First-principles data

compound, symmetry, functional, remark, result
MgMnVP2O8F2, "P1, triclinic", r2SCAN+U shifted to the HSE06 gap, -, refractive index for 589 nm light polarised at an angle of 47° to the a-axis 1.65; index of refraction at 38° to the b-axis for a wavelength of 589 nm 1.83; principal refractive index at 589 nm (axis inclined 30° to c) 3.50
CuBaSi3, "I4mm, tetragonal", r²SCAN, "metallic, and in good metals electrons carry most of the heat", ratio of bulk modulus to shear modulus 1.36; speed of longitudinal sound waves 5.37 km/s; transverse wave speed c_T 3.27 km/s; average elastic wave velocity v_m 3.62 km/s; Debye temperature (Θ_D) 401 K; lower limit of lattice thermal conductivity 0.92 W m⁻¹ K⁻¹
Ir2LaSi2, "P4/nmm, tetragonal", r²SCAN, -, bare conduction-electron plasma energy E_p 3.95 eV; smallest principal Drude plasma energy ħω_p 2.12 eV; lowest plasmon energy 16.49 eV; solar absorptance α_s (opaque) 46 %; visible transmittance T_vis at a film thickness of 10 nm 30 %; energy width ΔE of the hyperbolic window 0.00 eV
FePd4Ag, Pmmm, r²SCAN, -, volume per atom 14.9 A^3/atom
In2Mg2Ca2N, "I41/amd, tetragonal", r²SCAN, -, ε_2 at 3 eV excluding the intraband (Drude) term 15; ε_2 at 5 eV excluding the intraband (Drude) term 3.7
Al2Eu3As4, "C2/c, monoclinic", r2SCAN+rVV10, -, C44 25.5 GPa; C55 29.5 GPa; C66 34.8 GPa; C15 2.0 GPa; C25 -0.5 GPa; C35 -12.1 GPa
ZnTlRbBr4, "P21/m, monoclinic", r2SCAN with spin–orbit coupling, -, SOC-induced valence-band spin splitting 0.00 meV; valence-band spin-splitting constant 0.00 eV Å; spin splitting of the conduction band 0.00 meV; conduction-band spin-splitting coefficient α 0.00 eV Å
Mg3Al2N4, C2/c, r²SCAN, -, average QTAIM charge of Mg 1.70 e; average QTAIM charge of Al 2.46 e; average QTAIM charge of N -2.51 e
YTl2KBr6, "R3, rhombohedral", r2SCAN shifted to the HSE06 gap with spin–orbit coupling, -, photon energy hν at the 1 per micron onset of direct absorption 4.52 eV; calculated E_onset − E_g 0.05 eV; photon energy hν at the 10 per micron onset of direct absorption 4.59 eV; direct contribution to the absorption coefficient at 589 nm 0.00 per μm; ideal PCE at 0.5 μm absorber thickness (direct transitions only) 0.0 %
Al5Sr5Ge, "P-6m2, hexagonal", r²SCAN, "metallic, and in good metals electrons carry most of the heat", ratio of bulk modulus to shear modulus 1.68; speed of longitudinal sound waves 4.49 km/s; transverse wave speed c_T 2.58 km/s; average elastic wave velocity v_m 2.87 km/s; Debye temperature (Θ_D) 281 K; lower limit of lattice thermal conductivity 0.58 W m⁻¹ K⁻¹
Ti6NS2, C2/m, r²SCAN, -, bare conduction-electron plasma energy E_p 2.58 eV; smallest principal Drude plasma energy ħω_p 2.23 eV; lowest plasmon energy 20.27 eV; localized surface plasmon resonance quality factor −ε_1/ε_2 at 633 nm 0.04; solar absorptance α_s (opaque) 41 %; visible transmittance T_vis at a film thickness of 10 nm 21 %
C15H21NO3, P21, r2SCAN+rVV10 shifted to the HSE06 gap, -, RI (long-wavelength limit) 1.69; ε_inf 2.87; optical constant n at 589 nm 1.72; optical birefringence (λ → ∞) 0.096; birefringence (λ = 589 nm) 0.105; Abbe's number 30